Calculated properties

Crystal & Symmetry & Theory & Remark & Total energy with respect to the Pmmn structure [meV atom⁻¹] \\
\hline
RhPd3 & C2/m & DFT-HSE06 & doubtful: it includes the strain energy of another functional's geometry & 78.69 \\
monoclinic Cu1 Pt1 & C2/m & PET-OMat-S (machine-learned potential) & - & -22.67 \\
orthorhombic Cu2 In1 Sn1 & Pmc2$_{1}$ & DFT-PBEsol & - & 29.11 \\